Simulation summary

Task: estimate the DFT-r2SCAN result for Mg2ZrPd [F-43m].
Answer: mean Bader basin volume (Mg) 7.1 Å³, mean Bader basin volume (Zr) 19.5 Å³ and mean Bader basin volume (Pd) 40.2 Å³

Q: What does r2SCAN+rVV10 give for Rb3Ce3GeS8 [R-3m]?
A: The mean Bader basin volume (Rb) is 28.6 Å³, the mean Bader basin volume (Ce) is 19.2 Å³, the mean Bader basin volume (Ge) is 17.5 Å³ and the mean Bader basin volume (S) is 33.3 Å³.